hydroxyl-covered monoclinic HfO₂(-111) with OH densities of 2.3 nm⁻² (terminal) and 2.3 nm⁻² (bridging), surface O atom (bonded to 2 Hf, and to Zr of the adsorbate; 0.7 Å below the adsorbate-free surface's top heavy atom) beside the adsorbed product of the step O-H* + O-Zr(C5H5)(NMe2)2* → (O)2Zr(C5H5)(NMe2)* + HNMe2 (earlier: ZrCp(NMe2)3 binds at O-H and loses NMe2 as HNMe2), coverage 0.76 per nm² by r2SCAN+rVV10 (remark: the product may have lower forms) -> minimum bond distance r_min(O–Hf) 2.03 Å, longest O-Hf bond distance 2.14 Å, r(O_surf–Zr_ads) 2.08 Å